Computed values

Mo substituting for Fe in L12 FeNi3 (25% Mo-doped) was studied in DFT-LDA, where its D(E) averaged from about 0.4 eV below to about 0.4 eV above E_F equals 1.039 states/eV per atom, its spin polarization near E_F equals -46.78 %, its M_tot per cell equals 13.67 μ_B and its largest local spin magnetic moment μ_spin equals 2.885 μ_B.

Within rMS-RPBEl, a neutral Bi vacancy in tetragonal Bi2Lu2Cs2S (I4/mmm) (35-atom supercell, elemental reference states) (remark: doubtful: it includes the strain energy of another functional's geometry) is found to have a formation enthalpy of 2.10 eV.

the tetragonal ZnSrF4 (001) surface (I41/a) (t_film = 8.7 Å) was studied in DFT (PBEsol), where its E_vac − E_CBM equals 3.00 eV.

orthorhombic Mn2LaB2 (Fmmm) was studied in DFT (PBEsol), where its D(E) averaged from about 0.4 eV below to about 0.4 eV above E_F equals 0.777 states/eV per atom, its spin polarization near E_F equals -8.93 % and its largest local spin magnetic moment μ_spin equals 1.390 μ_B.